Simulation summary

1. GeSi2N4 [R3m], neutral silicon on the germanium site (6-fold site), 28-atom supercell, referenced to the pure elements: MACE-MPA-0 (machine-learned potential) defect formation energy -2.79 eV
2. BiSb3SeTe5, neutral Sb vacancy (site 2 of 3) in a sheet, 20-atom cell, from the pure elements: LDA (remark: doubtful: it includes the strain energy of another functional's geometry) defect formation energy 1.94 eV
3. α-tellurium dioxide, (001)-oriented surface, 5.6-Å-thick slab: PBEsol mean distance to the nearest neighbour 1.907 Å, distance between the film's outermost nuclei 4.042 Å, shortest distance between two atoms 1.848 Å
4. TiCoNi2Al2 [Amm2], neutral vacant aluminum site (next to 4 Al, 4 Co, 4 Ni and 2 Ti), 24-atom supercell, referenced to the pure elements: PBE (remark: doubtful: it includes the strain energy of another functional's geometry) defect formation energy 2.63 eV
5. karrooite (magnesium dititanate), (001)-oriented surface, 9.9-Å-thick slab: PBE (remark: doubtful: it includes the strain energy of another functional's geometry) surface energy 1.03 J/m²
6. TiNbSiGe [Pmmn]: BLYP density of states within about 0.4 eV of the Fermi level 0.513 states/eV per atom
7. AgCuAl2 [R3m], gold at the copper position, x_Au = 25%: PBE density of states within about 0.4 eV of the Fermi level 0.318 states/eV per atom
8. Al2PAs [R3m], (11-20) surface, 4.0 Å film: PBE ionization potential 5.82 eV
9. ZrTi2N3 [P-3m1], neutral titanium on the zirconium site, 24-site supercell: PBE mean outward shift of the defect site's first shell of neighbours -0.058 Å, largest shift of a host atom 0.058 Å
10. ordered Cd0.5Zn0.5O [P4/mmm], neutral zinc on the cadmium site, 32-atom supercell, referenced to the pure elements: PBEsol defect formation energy -0.89 eV
11. CuAl5 [Cmmm], neutral vacant copper site, 36-site supercell: rev-vdW-DF2 density of states within about 0.4 eV of the Fermi level 0.383 states/eV per atom
12. PdSe2 [Pa-3], Sb substituting for Se, 3.12% Sb: PBEsol density of states within about 0.4 eV of the Fermi level 0.559 states/eV per atom